Simulation summary

| compound | space group | system | method | remark | residual resistivity per atomic percent in the dilute limit [μΩ cm per at.%] |
|---|---|---|---|---|---|
| CoSi₂ | Fm-3m, #225 | added Zn atom, Co-site kick-out, with the displaced Co kept in the cell | LAK + defect scattering theory | not checked against measurements; less reliable, as a host atom has left its site | 13.4 |